Simulation summary

Si6Ge5Sn (P3m1) by PET-OMat-S (machine-learned potential) => shear modulus (Hill average) 46.35 GPa, Young's modulus (Hill average) 113.4 GPa, elastic constant C11 134.9 GPa, elastic constant C12 36.15 GPa, elastic constant C13 31.00 GPa, elastic constant C33 148.5 GPa
HfZr$_3$N$_4$ (Pm-3m) by PET-OMat-S (machine-learned potential) => shear modulus (Hill average) 131.2 GPa, Young's modulus (Hill average) 333.6 GPa, highest zone-centre vibration of the computed cell 474.3 cm⁻¹, energy of mixing from ZrN and HfN in the Fm-3m structure 0.968 meV/atom, Poisson's ratio (Hill average) 0.272, longitudinal speed of sound in a polycrystal 6.902 km/s
Ga$_2$AlPAs$_2$ (I-4m2) by PET-OMat-S (machine-learned potential) => shear modulus (Hill average) 41.19 GPa, Young's modulus (Hill average) 102.4 GPa, elastic constant C11 129.2 GPa, elastic constant C12 23.01 GPa, elastic constant C13 47.09 GPa, elastic constant C33 105.1 GPa
Cd$_2$Zn$_2$TeSe$_3$ (Fmm2) by MACE-MPA-0+D3(BJ) (machine-learned potential) => shear modulus (Hill average) 16.84 GPa, Young's modulus (Hill average) 45.53 GPa, highest zone-centre vibration of the computed cell 203.1 cm⁻¹, energy of mixing from CdZnTe2 and CdZnSe2 in the P-4m2 structure 12.02 meV/atom, Poisson's ratio (Hill average) 0.352, longitudinal speed of sound in a polycrystal 3.655 km/s
YGaO$_3$ (R32) by PBEsol => shear modulus (Hill average) 63.97 GPa, Young's modulus (Hill average) 170.8 GPa, elastic constant C11 290.1 GPa, elastic constant C12 148.7 GPa, elastic constant C13 122.5 GPa, elastic constant C33 215.5 GPa
MgTiB$_4$ (P6/mmm) by PET-MAD-S 1.6 (machine-learned potential) => shear modulus (Hill average) 147.8 GPa, Young's modulus (Hill average) 334.1 GPa, elastic constant C11 429.0 GPa, elastic constant C12 20.87 GPa, elastic constant C13 37.33 GPa, elastic constant C33 315.5 GPa
Cd$_2$HfTiO$_6$ (R3) by SevenNet-l3i5 (machine-learned potential) => shear modulus (Hill average) 63.74 GPa, Young's modulus (Hill average) 168.2 GPa, highest zone-centre vibration of the computed cell 741.6 cm⁻¹, Poisson's ratio (Hill average) 0.319, longitudinal speed of sound in a polycrystal 5.712 km/s, transverse speed of sound in a polycrystal 2.942 km/s
Na$_5$Li (P-3m1) by PET-MAD-S 1.6 (machine-learned potential) => shear modulus (Hill average) 3.24 GPa, Young's modulus (Hill average) 8.66 GPa, highest zone-centre vibration of the computed cell 191.3 cm⁻¹, energy of mixing from Li and Na in the Im-3m structure 20.26 meV/atom, Poisson's ratio (Hill average) 0.336, longitudinal speed of sound in a polycrystal 3.706 km/s